When the reaction AlEt3 → AlEt2* + Et* (dissociative adsorption) on bare TiN(100) (1.16 nm² cell) is calculated with r²SCAN+rVV10, the R(Al-C) in the transition-state geometry, bond broken is 3.34 angstrom and the lower-bound estimate of the transition structure's imaginary frequency is 93 cm⁻¹.